{"compound": "RbPuO(AsO4)", "space_group": "C2/c, no. 15", "method": "r2SCAN+U", "formation energy per atom [eV per atom]": -2.42}
{"compound": "GdIrCl6", "space_group": "C2", "method": "r2SCAN+rVV10", "formation energy per atom [eV per atom]": -1.67}